{"compound": "sodium erbium sulfide (NaErS2)", "space_group": "R-3m", "method": "DFT-r2SCAN", "specific heat at constant volume at 298 K [J g⁻¹ K⁻¹]": 0.365}
{"compound": "lithium nickel oxide (Li2NiO3)", "space_group": "C2/m", "method": "r²SCAN+U", "specific heat at constant volume at 298 K [J g⁻¹ K⁻¹]": 0.869}
{"compound": "Ca4TbO(BO3)3 (TbCOB)", "space_group": "Cm", "method": "DFT-r2SCAN", "specific heat at constant volume at 298 K [J g⁻¹ K⁻¹]": 0.603}
{"compound": "Ba2B2O5 (barium pyroborate)", "space_group": "P-1", "method": "DFT-r2SCAN", "specific heat at constant volume at 298 K [J g⁻¹ K⁻¹]": 0.404}
{"compound": "cobalt zirconium chloride (CoZr6Cl15)", "space_group": "Im-3m", "method": "DFT-r2SCAN", "specific heat at constant volume at 298 K [J g⁻¹ K⁻¹]": 0.447}
{"compound": "MgW2O6", "space_group": "Pmn21", "method": "r²SCAN+U", "specific heat at constant volume at 298 K [J g⁻¹ K⁻¹]": 0.348}
{"compound": "potassium mercury arsenide (K4HgAs2)", "space_group": "R-3m", "method": "r²SCAN+rVV10", "specific heat at constant volume at 298 K [J g⁻¹ K⁻¹]": 0.336}
{"compound": "strontium bismuth oxide (Sr2Bi2O5)", "space_group": "P21/m", "method": "DFT-r2SCAN", "specific heat at constant volume at 298 K [J g⁻¹ K⁻¹]": 0.285}
{"compound": "magnesium gallium rhodium oxide (MgGaRhO4)", "space_group": "P4122", "method": "DFT-r2SCAN", "specific heat at constant volume at 298 K [J g⁻¹ K⁻¹]": 0.488}
{"compound": "Sr2ZnP2", "space_group": "Ibam", "method": "r²SCAN+rVV10", "specific heat at constant volume at 298 K [J g⁻¹ K⁻¹]": 0.388}
{"compound": "cubic trilithium bismuthide", "space_group": "Fm-3m", "method": "DFT-r2SCAN", "specific heat at constant volume at 298 K [J g⁻¹ K⁻¹]": 0.389}
{"compound": "Cs2NaVF6", "space_group": "C2/m", "method": "r²SCAN+U", "specific heat at constant volume at 298 K [J g⁻¹ K⁻¹]": 0.490}